{"compound": "(111)-oriented Ca₂HgO₄ surface", "space_group": "C2/m, #12", "method": "r2SCAN", "surface energy [J/m²]": 0.49}
{"compound": "TlPO3", "space_group": "P21/c", "system": "(101) surface", "method": "r2SCAN", "surface energy [J/m²]": 0.24}
{"compound": "(0001)-oriented Ge₄As₂Te₇ surface", "space_group": "R3̄m, #166", "method": "r2SCAN+rVV10", "surface energy [J/m²]": 0.17}
{"compound": "PbSn2I6", "space_group": "P-31m", "system": "(2-1-12) surface", "method": "r2SCAN", "surface energy [J/m²]": 0.09}
{"compound": "Tl3VO4", "space_group": "P63", "system": "(21-30) surface", "method": "r2SCAN+rVV10", "surface energy [J/m²]": 0.29}
{"compound": "SrAgCuSiTe4", "space_group": "I-4", "system": "(001) surface", "method": "r2SCAN", "remark": "perhaps lowered by a distortion", "surface energy [J/m²]": 0.36}
{"compound": "(110)-oriented SnAl₇Cu₂₄ surface", "space_group": "Fm3̄m, #225", "method": "PBEsol", "surface energy [J/m²]": 1.54}
{"compound": "(011̄1)-oriented AlIn₂Ni₂ surface", "space_group": "P3̄m1, #164", "system": "treated as non-magnetic", "method": "PBEsol", "surface energy [J/m²]": 1.44}
{"compound": "(211)-oriented TaKTeO₆ surface", "space_group": "Imma, #74", "method": "r2SCAN", "remark": "may be polar", "surface energy [J/m²]": 1.11}
{"compound": "Mn3Fe9Si4", "space_group": "Amm2", "system": "(122) surface", "method": "r2SCAN", "surface energy [J/m²]": 1.89}
{"compound": "(001)-oriented InRuSi₂P₅ surface", "space_group": "P1, #1", "method": "r2SCAN", "remark": "may be polar", "surface energy [J/m²]": 1.14}
{"compound": "(110)-oriented Pb₃O₄ surface", "space_group": "Pbam, #55", "method": "r2SCAN", "surface energy [J/m²]": 0.22}
{"compound": "(202̄1)-oriented SnHf₇O surface", "space_group": "P3m1, #156", "method": "r2SCAN", "surface energy [J/m²]": 1.74}
{"compound": "(100)-oriented Ta₃BiY₁₂O₂₈ surface", "space_group": "P2, #3", "method": "r2SCAN", "surface energy [J/m²]": 1.24}
{"compound": "(131)-oriented AlGd surface", "space_group": "Pbcm, #57", "method": "r2SCAN", "surface energy [J/m²]": 1.17}
{"compound": "(0001)-oriented La₃NaTe₄ surface", "space_group": "P6₃/mmc, #194", "method": "r2SCAN+rVV10", "surface energy [J/m²]": 0.38}
{"compound": "(0001)-oriented Cr₂B₉P₁₃ surface", "space_group": "P3m1, #156", "system": "differently terminated", "method": "r2SCAN", "surface energy [J/m²]": 1.79}
{"compound": "(101̄2)-oriented Co₃Ta₂Si surface", "space_group": "P6₃/mmc, #194", "method": "r2SCAN", "surface energy [J/m²]": 2.91}
{"compound": "(130)-oriented LaCa₂GeS₄Cl₃ surface", "space_group": "Cmc2₁, #36", "method": "r2SCAN", "surface energy [J/m²]": 0.34}
{"compound": "(110)-oriented In₃Sc₅Mg₄S₁₆ surface", "space_group": "P1, #1", "method": "r2SCAN+rVV10", "surface energy [J/m²]": 0.72}
{"compound": "(201̄)-oriented Al₂₄Pt₉Y₄ surface", "space_group": "C2/m, #12", "method": "r2SCAN", "surface energy [J/m²]": 1.62}
{"compound": "(210)-oriented W₃TaB₄ surface", "space_group": "Pm, #6", "method": "PBEsol", "surface energy [J/m²]": 2.76}
{"compound": "(001)-oriented RuZnLaSr₃O₈ surface", "space_group": "Amm2, #38", "method": "r2SCAN", "remark": "may be polar", "surface energy [J/m²]": 0.94}
{"compound": "MgIn2SnN4", "space_group": "Pmn21", "system": "(110) surface", "method": "r2SCAN+rVV10", "surface energy [J/m²]": 1.66}